Calculated properties

triclinic Bi10Ca2O17 (space group No. 1)
functional: r²SCAN+rVV10
theoretical density: 8.38 g/cm^3
energy relative to competing phases: 38 meV atom⁻¹
cohesive energy: 4.29 eV per atom

monoclinic Er2Li2B2TeO10 (space group No. 14)
functional: r²SCAN
volume: 11 Å3/atom

orthorhombic Th5As4Se (space group No. 71)
functional: r²SCAN
volume: 27 Å3/atom

tetragonal ordered Hg0.2Cd0.8Te (space group No. 82), (310) face
functional: r²SCAN+rVV10
surface energy per unit area: 0.4 J m⁻²

monoclinic tin sesquioxide (space group No. 14), bands: hse06, direction: fastest, kelvin: 300, field: 300, length: 50
functional: ensemble Monte Carlo (on r²SCAN's valleys corrected by HSE06)
electron vd,max: 1.46 10⁷ cm/s
electric field to reach 90% of the maximum electron drift velocity: 270 kV/cm
electron drift velocity under an applied field of 300 kV/cm: 1.36 10⁷ cm/s
average electron energy at 300 kV/cm: 0.123 eV
average electron velocity over the first 50 nm at 300 kV/cm: 1.35 10⁷ cm/s
μe along the field (Monte Carlo): 150 cm²/Vs

trigonal TiDySbO6 (space group No. 149)
functional: HSE06
remark: 4f levels left out
computed direct band gap: 4.76 eV

olivine-type GdNaGeO4
functional: r²SCAN
volume: 14 Å3/atom

hexagonal yttrium oxysulphide
functional: strained cells' levels (r²SCAN, without spin-orbit coupling)
deformation potential E_def of the valence band: 4.0 eV